Calculated properties

Compound; Symmetry; Case; Theory; Remark; Result; experimental value
SnWMoS6; -; neutral S vacancy (next to 1 Sn and 2 W) in a sheet, 27-atom cell; vdW-DF2; -; EA 5.3 eV; -
Ga2In2PSb3(11-20) surface; P3m1, no. 156; 10.8 Å film; HSE06 hybrid DFT; -; EA 3.7 eV; -
AgRh5La8; I-4, no. 82; zirconium replacing lanthanum (Zr_La) (next to 1 Ag and 2 Rh), 1 in 16; r²SCAN+SOC; doubtful: it includes the strain energy of another functional's geometry; substitution energy E_sub 0.6 eV; -
alpha-cristobalite BeF2; P41212; (001) surface, 6.6 Å film; WC; -; ionization potential (IP) 8.5 eV; -
Y3PdCu2; P4/mmm; (110) surface, 4.9 Å film; rVV10; -; workfunction 3.3 eV; -
β-Nb2C; P-31m; -; r2SCAN meta-GGA; -; "lattice parameter along the a axis 5.431 Å; lattice parameter c 4.949 Å"; a = 5.417, c = 4.972 Å (hexagonal)
Y2Ba2Ge2O; I4/mmm, no. 139; nitrogen replacing oxygen (N_O), 1 in 5; SevenNet-l3i5+D3(BJ) (machine-learned potential); -; substitution energy E_sub 2.8 eV; -
Bi5AuCa8; I-4, no. 82; neutral calcium-on-bismuth antisite defect (Ca_Bi) (site 2 of 2), 28-atom cell; HSE12s; doubtful; calculated largest E_g near the Fermi energy 0.302 eV; -
HfPd9Bi2; P4/mmm; neutral Pd vacancy (site 2 of 4), 24-atom cell, from the pure elements; DFT (PBEsol); -; formation enthalpy 0.6 eV; -
Pt3Co(111) surface; Pm-3m, no. 221; 11.1 Å film; optB86b-vdW; -; "DOS within ~0.2 eV of E_F 1.512 states/eV per atom; spin polarisation near the Fermi level -40.74 %; max. atomic spin moment m_s 2.014 μ_B"; -
W5Si3; C2/c, no. 15; silver replacing tungsten (Ag_W) (15-fold site), 1 in 20; r2SCAN meta-GGA; -; "length of lattice vector b 9.623 Å; lattice parameter c 4.972 Å; average distance from the dopant site to its 15 nearest neighbors 2.904 Å; ΔV_atom/V_atom 0.656 %"; -
Cu2LaMgSi2; C2/m, no. 12; -; SOGGA11; -; DOS within ~0.4 eV of E_F 0.368 states/eV per atom; -